DFT results

Compound & Case & Method & Remark & Molecular adsorption energy (negative if bound) [eV] \\
\hline
Ru(0001) (clean surface) & tris(acetylacetonato)iridium adsorbed on a full inhibitor layer of (dimethylamino)trimethylsilane (bound by SiMe3(NMe2) → SiC5H14N* + ½ H2; 1.9 per nm²), 1.57 nm² of surface per supercell & optB88-vdW//r2SCAN+rVV10 & not checked against measurements & -1.06 \\
amorphous HfO2 with 6.7 OH per nm² & trimethylindium adsorbed on a full inhibitor layer of butanethiol (bound by BuSH + OH* → C4H9S* + H2O; 3.3 per nm²), less one molecule per cell,, 1.19 nm² cell & ωB97M-V//r2SCAN+rVV10 & not checked against measurements; one patch of a glass that a learned potential made & -1.12 \\